CaLa₂Ga₂ (space group P4/mbm) by r2SCAN meta-GGA => mean Ca Bader volume 18.1 Å^3, mean La Bader volume 28.8 Å^3, mean Ga Bader volume 35.1 Å^3
La₅HgTe₄ (space group I4/m) by r2SCAN+rVV10 => occupation n_5d per La atom 2.3, occupied La 5d band center relative to the Fermi level -2.46 eV, occupation n_4f per La atom 0.2, occupied La 4f band center relative to the Fermi level -2.13 eV, occupation n_5d per Hg atom 9.8, occupied Hg 5d band center relative to the Fermi level -7.50 eV
β1-NiZn by r2SCAN meta-GGA => C11 258 GPa, C12 100 GPa, C13 157 GPa, C33 197 GPa, C44 123 GPa, C66 80.0 GPa
AgPdGaO4 (space group Imma) by r2SCAN meta-GGA => C44 58.6 GPa, C55 38.6 GPa, C66 28.0 GPa
LaPuH5 (space group Cc) by r2SCAN meta-GGA => magnitude of the Pu spin magnetic moment with spin-orbit coupling 4.24 μB
BaPdP₂ (space group Amm2) by r2SCAN+rVV10 => mean atoms-in-molecules (AIM) charge on Ba 1.36 e, mean atoms-in-molecules (AIM) charge on Pd -0.19 e, mean atoms-in-molecules (AIM) charge on P -0.59 e
La₄Pd₃Au (space group Pmm2) by r2SCAN meta-GGA => imaginary part of the interband dielectric function at 3 eV 11, imaginary part of the interband dielectric function at 5 eV 6.8
Ba₂Mg₅Ag₄ (space group Fmmm) by r2SCAN meta-GGA => plasma energy ħω_p 3.72 eV, rms band velocity at the Fermi level 5.76 ×10⁵ m/s, λ × ρ_0 21.9 ×10⁻¹⁶ Ω m², minimum plasma energy ħω_p 3.48 eV, largest principal value of ω_p 3.96 eV, ρ × λ (best axis) 19.6 ×10⁻¹⁶ Ω m²
SrCaZn₄ (space group Imm2) by r2SCAN meta-GGA => reflection dip wavelength λ_dip 700 nm, reflectivity at the dip 58 %
Li2Mg6Au (space group P-3m1) by r2SCAN meta-GGA => width of the photon-energy range with hyperbolic dispersion 0.00 eV, mean imaginary dielectric constant ε₂ due to interband transitions at wavelengths of 800 to 2500 nm 25
Mn₂AlCr₃Se₈ (space group R-3m) by r2SCAN shifted to the HSE06 gap => static refractive index n(0) 2.89, optical permittivity ε_opt 8.34, optical constant n at 589 nm 3.62, static electronic birefringence 0.011, optical birefringence at 589 nm 0.008, photon energy hν at the 1 per micron onset of direct absorption 1.93 eV
La₃Pd₄Sb₄ (space group Immm) by r2SCAN meta-GGA => occupation n_5s per Sb atom 1.5, occupied Sb 5s band center relative to the Fermi level -9.99 eV, occupation n_5p per Sb atom 3.5, occupied Sb 5p band center relative to the Fermi level -3.26 eV
calcium hafnate (space group P4mm) by r2SCAN meta-GGA => calculated smallest direct gap including spin–orbit coupling (SOC) 4.67 eV
LaPtZnGe₂ (space group I-4m2) by r2SCAN meta-GGA => ρλ product along the least favorable axis 23.7 ×10⁻¹⁶ Ω m²
K₂PuCl₄F₂ (space group C2/m) by r2SCAN+rVV10 shifted to the HSE06 gap => photon energy hν at the 1 per micron onset of direct absorption 3.10 eV, calculated energy difference ΔE (absorption onset minus band gap) 0.21 eV, photon energy hν at the 10 per micron onset of direct absorption 5.64 eV, α at 589 nm (direct transitions only) 0.00 per μm, ideal PCE at 0.5 μm absorber thickness (direct transitions only) 1.9 %
Mg₅RhAu₆ (space group Immm) by r2SCAN meta-GGA => absorption cross section per unit volume of a small sphere in water from 400 to 700 nm 15 μm²/μm³, absorption cross section per unit volume of a small sphere in water from 700 to 1350 nm 3.4 μm²/μm³